crystal & space group & theory & enthalpy of formation [eV/atom] \\
\hline
BaSnTeO6 & P312 & r²SCAN & -2.0 \\
Gd3GaO6 & Cmc21 & r²SCAN & -3.3 \\